Sc2ZrCoCu2Al3 (#38), neutral Sc-site vacancy, 36-atom supercell, referenced to the pure elements; r2SCAN+rVV10 (remark: doubtful: it includes the strain energy of another functional's geometry); formation energy 3.8 eV
SrHgSn (#36), neutral Hg-site vacancy, 24-atom supercell, referenced to the pure elements; HSE06 (remark: doubtful: it includes the strain energy of another functional's geometry); formation energy 1.3 eV
NaAuPbTe2 (P-1), neutral Pb interstitial, 30-atom cell, from the pure elements; PBEsol; formation energy 1.3 eV
VOs (Pm-3m), neutral Os vacancy, 32-atom cell, Os-rich; PBEsol; formation energy 1.5 eV
Pt2Ni6Ge3Si5 (#6), neutral Ni-site vacancy (site 5 of 6), 32-atom supercell, referenced to the pure elements; HSE06 (remark: doubtful: it includes the strain energy of another functional's geometry); formation energy 1.8 eV
Sc4WRu5 (P4/mmm), neutral Sc-on-W antisite, 40-atom cell, from the pure elements; r2SCAN+SOC (remark: doubtful: it includes the strain energy of another functional's geometry); formation energy -1.8 eV
YScGe2 (#26), neutral Ge-site vacancy (next to 2 Ge, 4 Sc and 3 Y), 32-atom supercell, referenced to the pure elements; HSE06 (remark: doubtful: it includes the strain energy of another functional's geometry); formation energy 2.3 eV
MnFe4Co (#156), neutral Mn-on-Co antisite defect, 54-atom supercell, referenced to the pure elements; MS-PBEl (remark: doubtful: it includes the strain energy of another functional's geometry); formation energy -0.3 eV